Simulation summary

Task: estimate the revPBE result for Mg2PdZn(110) in P4/mmm (6.8 Å thin film) (remark: doubtful: it includes the strain energy of another functional's geometry).
Answer: surface energy 0.9 J/m²

Q: What does PBE+D3(BJ) give for the (11-20) surface of In3Al2AsSb4 in R3m (4.4 Å film)?
A: The ionisation energy is 5.0 eV.